DFT results

N diffusion along the (21-31) twin boundary in hcp Ru | RPBE (remark: the same calculation in r2SCAN missed its lab check) | energy of the substitutional N above the most stable state of N there 1.15 eV | energy of the interstitial N above the most stable state of N there 0.00 eV
Nb4N3 (I4/mmm, no. 139), Mo diffusion by exchange with a vacancy, on the Nb sublattice, in a pair with one Nb vacancy | DFT-r2SCAN (remark: not checked against measurements; activation energies built on it missed their lab check) | migration barrier (within the (001) plane) 3.55 eV | upper bound on the migration barrier (in all three dimensions) 4.49 eV | top of the highest hop in which the guest moves (above the lowest guest-vacancy pair) 3.22 eV
SiH3CH3* → SiH2CH3* + H* on Si-terminated C54-TiSi2(111) with 17.6 Ti/nm² preadsorbed, A = 1.36 nm² | r2SCAN+rVV10//rev-vdW-DF2 (remark: the same calculation in rev-vdW-DF2 missed its lab check on clean surfaces' barriers; the program warned about an electronic state; an adsorbed state may be short-lived; it may split as it lands) | activation barrier from the adsorbed reactant 0.03 eV
amorphous In-Ga-O with In:Ga = 1:5, O atom (bonded to 1 In and 2 Ga; to 1 In and 3 Ga without the defect; 3.66 Å from the defect) at interstitial H (charge -1; as H on metal; nearest metals Ga at 1.5 Å, Ga at 2.6 Å, Ga at 2.7 Å, In at 2.8 Å and Ga at 3.1 Å) | DFT-r2SCAN (remark: such values missed their lab check; a learned potential made the glass; usually not the lowest form at this charge; includes a lasting rearrangement of the glass) | quadrupole coupling C_Q of ¹⁷O 3.31 MHz | field-gradient asymmetry η 0.87
Lu7Pd2Te2 (Imm2, no. 44), r2SCAN cell and atomic positions, with b > c > a | DFT-r2SCAN | mean Fermi velocity 2.70 ×10⁵ m/s
antipolar orthorhombic (Pbca) Hf0.5Zr0.5O2 with Sn on 6.25% of the cation sites, clamped to the polar phase's (001) plane at 0% biaxial strain, in its own lowest orientation, one quasi-random Hf15Zr15Sn2O64 cell | r2SCAN+rVV10 (remark: not checked against measurements) | energy relative to the polar Pca21 film -14.1 meV per formula unit
C (Fd-3m), interstitial C next to interstitial C, charge 0, C1 symmetry | PBEsol at r2SCAN's lattice (remark: the defect has a further local mode, which wasn't calculated) | bond length C-C (the shortest at the defect) 1.292 Å | bond length C-C (the 4th shortest at the defect) 1.384 Å
anatase (titanium dioxide), Y replacing Ti (YTi), total magnetic moment 1 μB for q = 0 and 0 μB for q = -1 | DFT-r2SCAN (remark: the same atoms are lower as another defect; from an extrapolated curve; such values missed their lab check) | relaxation energy (charge 0, from the geometry of charge -1) 0.94 eV | Huang Rhys factor (charge 0, from the geometry of charge -1) 24